HfSnTe3S in P-1 by rev-vdW-DF2 (remark: doubtful: it includes the strain energy of another functional's geometry) => formation energy referenced to the C2/m phases of HfSnS4 and HfSnTe4 -3.318 meV atom⁻¹